{"compound": "zinc-blende carborundum", "system": "Re on the C site (Re_C), q = +1, spin moment 2 μB, Re relaxed off-site, defect density 1e20 cm⁻³, without phonon-carrier scattering", "method": "r²SCAN + T-matrix and Boltzmann transport", "remark": "this method missed its lab check on dopants that give free carriers; the defect's scattering is probably a little low; leaves out scattering by the defect's spin or reorientation", "lattice thermal conductivity (T = 300 K, boundary mean free path Λb = 20 nm) [W/m-K]": 26.1, "lattice thermal conductivity (T = 300 K, boundary mean free path Λb = 100 nm) [W/m-K]": 49.8, "lattice thermal conductivity (T = 300 K, boundary mean free path Λb = 1000 nm) [W/m-K]": 70.7}